{"formula": "trigonal Ru3Sc2Ti", "sg": "P-3m1", "xc": "DFT-PBE", "remark": "doubtful: it includes the strain energy of another functional's geometry", "enthalpy of mixing ΔH_mix from the Pm-3m end members ScRu and TiRu [meV per atom]": 1.259}